crystal, space group, case, functional, remark, quadrupole coupling constant CQ(²⁷Al) [MHz], site spin magnetisation (Voronoi-cell integration) [electrons]
wurtzite AlN, No. 186, "defect pair of oxygen substituting for nitrogen and carbon substituting for nitrogen (ON–CN), charge -1, spin 1/2, about Cs symmetry, nucleus: Al with 4 N at 1.89 to 1.93 Å, 2.94 Å from the atom with the most spin", DD-PBE0 on HSE06 geometries, this charge is never the stable one, -2.74, 0.056